- ordered Hf0.5Zr0.5O2 (space group Pc), C_O–Si_Hf pair, polar orthorhombic phase, Hf and Zr in alternate (001) planes, charge +2, on the O site with 2 Hf at 2.12 to 2.24 Å and 2 Zr at 2.15 to 2.26 Å: r2SCAN meta-GGA (remark: such values missed their lab check, which had only other elements) Zr 3d initial-state CLS (binding-energy scale, perfect-crystal reference) of one atom at a distance of 2.8 Å from the defect centre -0.05 eV, Hf 4f initial-state CLS (binding-energy scale, perfect-crystal reference) of one atom at a distance of 3.0 Å from the defect centre 0.26 eV, Zr 3d initial-state CLS (binding-energy scale, perfect-crystal reference) of one atom at a distance of 3.3 Å from the defect centre 0.12 eV, Zr 3d initial-state CLS (binding-energy scale, perfect-crystal reference) of one atom at a distance of 3.5 Å from the defect centre 0.28 eV, Zr 3d initial-state CLS (binding-energy scale, perfect-crystal reference) of one atom at a distance of 3.6 Å from the defect centre 0.58 eV, Hf 4f initial-state CLS (binding-energy scale, perfect-crystal reference) of one atom at a distance of 3.7 Å from the defect centre 0.47 eV